Relaxed structures from a DFT study of gaseous Fe(CO)3(NCMe); name: (acetonitrile)tricarbonyliron

They can include metastable forms and fragments. An ion may have rearranged or come apart. Learned potentials proposed many of the starting structures.

The anion of Fe(CO)3(NCMe) (5 C, 1 Fe, 3 H, 1 N and 3 O atoms, charge -1, doublet), relaxed in ωB97X-D3(BJ):
13
pbc="F F F"
Fe 0.949 0.06 -0.224
C 0.344 0.442 -1.862
O -0.089 0.7 -2.91
C 0.84 1.711 0.467
O 0.723 2.778 0.913
C 2.705 -0.173 -0.457
O 3.847 -0.291 -0.624
C -2.01 -0.737 0.785
C -0.536 -0.829 0.574
N 0.39 -1.576 0.849
H -2.397 -1.599 1.355
H -2.246 0.195 1.324
H -2.519 -0.683 -0.19

The neutral form of Fe(CO)2(NCMe) (4 C, 1 Fe, 3 H, 1 N and 2 O atoms, triplet), relaxed in ωB97X-D3(BJ):
11
pbc="F F F"
Fe -1.135 -0.316 0.286
C -2.644 -1.457 0.175
O -3.509 -2.183 0.064
C -1.096 1.219 1.317
O -0.978 2.179 1.92
C 1.928 0.402 -0.578
C 0.63 -0.318 -0.496
N 0.058 -1.305 -0.918
H 1.761 1.418 -0.941
H 2.617 -0.116 -1.247
H 2.368 0.476 0.417

The cation of Fe(CO)2(NCMe) (4 C, 1 Fe, 3 H, 1 N and 2 O atoms, charge +1, quartet), relaxed in ωB97X-D3(BJ):
11
pbc="F F F"
Fe -1.586 -0.382 0.779
C -3.041 -1.006 -0.418
O -3.857 -1.345 -1.11
C -2.268 0.895 2.135
O -2.648 1.633 2.891
C 2.695 0.078 -0.889
C 1.343 -0.052 -0.371
N 0.276 -0.152 0.035
H 2.844 1.097 -1.249
H 2.835 -0.627 -1.711
H 3.408 -0.139 -0.093

The anion of Fe(CO)2(NCMe) (4 C, 1 Fe, 3 H, 1 N and 2 O atoms, charge -1, doublet), relaxed in ωB97X-D3(BJ):
11
pbc="F F F"
Fe -0.984 -0.394 0.272
C -2.463 -1.366 0.487
O -3.456 -1.945 0.661
C -1.476 1.028 1.176
O -1.821 1.965 1.78
C 2.042 0.444 -0.732
C 0.748 -0.266 -0.472
N 0.312 -1.379 -0.801
H 1.849 1.386 -1.252
H 2.724 -0.169 -1.333
H 2.524 0.696 0.216
